Computed values

PET-OMat-S (machine-learned potential) run on dimolybdenum nitride (Mo₂N) (space group R3̄m) finished: lowest ω_opt(Γ) (< 0 if imaginary) = 159.0 cm⁻¹
r²SCAN run on lithium hexafluorostannate (Li₂SnF₆) (space group P3̄1m), constrained to the Li₂PbF₆ lattice finished: lowest ω_opt(Γ) (< 0 if imaginary) = 164.1 cm⁻¹, average ε∞ = 2.136, polarization-averaged long-wavelength refractive index = 1.461, double refraction (ne − no) = 0.007
PET-OMAD-S (machine-learned potential) run on TiMo₂CN₂ (space group I4mm) finished: lowest ω_opt(Γ) (< 0 if imaginary) = 39.83 cm⁻¹
HSE run on BaCu₂Al (space group R3̄m), +2.25% [0001] uniaxial strain finished: lowest ω_opt(Γ) (< 0 if imaginary) = 49.49 cm⁻¹
rev-vdW-DF2 run on CsK₂Br₃ (space group Immm) finished: lowest ω_opt(Γ) (< 0 if imaginary) = 41.56 cm⁻¹
PBEsol+U run on NiSnF₆ (space group R3̄) finished: lowest ω_opt(Γ) (< 0 if imaginary) = 152.4 cm⁻¹
r²SCAN run on CZTSe (Cu₂ZnSnSe₄) (space group I4̄2m) finished: lowest ω_opt(Γ) (< 0 if imaginary) = 59.26 cm⁻¹
CHGNet 0.3.0 (machine-learned potential) run on AuAgCl₆ (space group R3̄) finished: lowest ω_opt(Γ) (< 0 if imaginary) = -86.98 cm⁻¹
MACE-MPA-0 (machine-learned potential) run on K2YO6Cl (space group Fm-3m) finished: lowest ω_opt(Γ) (< 0 if imaginary) = -243.8 cm⁻¹
HISS+SOC run on ZrCu₂Ga (space group Fm3̄m) finished: lowest ω_opt(Γ) (< 0 if imaginary) = 146.8 cm⁻¹
GGA-PBEsol run on LaNbO4 (space group I41/a), -1.5% uniaxial strain along [001] finished: lowest ω_opt(Γ) (< 0 if imaginary) = 82.46 cm⁻¹, average ε∞ = 4.805, polarization-averaged long-wavelength refractive index = 2.192, double refraction (ne − no) = -0.056; vs experiment: unstrained LaNbO4 (fergusonite, C2/c): refractive index = 2.077 (single crystal, least principal value)
PET-OMat-S (machine-learned potential) run on Cu₇Ga (space group Fm3̄m) finished: lowest ω_opt(Γ) (< 0 if imaginary) = 100.9 cm⁻¹
GFN1-xTB (tight binding) run on Ni3Si (space group Pm-3m) finished: lowest ω_opt(Γ) (< 0 if imaginary) = -42.76 cm⁻¹
GGA-PBEsol run on Ca₂IrPt₃ (space group R3̄m) finished: lowest ω_opt(Γ) (< 0 if imaginary) = 76.09 cm⁻¹
PET-OMat-S (machine-learned potential) run on TaTiMn4 (space group F-43m) finished: lowest ω_opt(Γ) (< 0 if imaginary) = 130.6 cm⁻¹
MACE-MPA-0 (machine-learned potential) run on h-TiAl₂, sheared by +2.25% between the [100] and [001] axes finished: lowest ω_opt(Γ) (< 0 if imaginary) = 197.0 cm⁻¹